First-principles data

## Al6AsSb5 (Cm)
r2SCAN meta-GGA results
average electron effective mass: 0.18 m_e